Calculated properties

At the r2SCAN+rVV10 level, Pb₆O₁₀B₃Br (Pbcm) shows a G of 19 GPa and a Young's modulus E of 49 GPa.
According to band alignment in DD-RSH-CAM (as a correction to r2SCAN), the (010) surface of Mg₃Te₂Se (Cc) (against: CdTe) has a DD-RSH-CAM conduction band offset relative to CdTe of 1.07 eV, a hole injection barrier from CdTe (DD-RSH-CAM) of 0.90 eV and a min(Φe, Φh) for injection from CdTe (DD-RSH-CAM) of 0.90 eV.
At the r²SCAN level, cadmium tin diphosphide chalcopyrite shows a bulk elastic modulus of 65 GPa.
At the r²SCAN level, the (11-20) surface of Zr2RuAl3 (P63/mmc) shows a workfunction of 4.03 eV.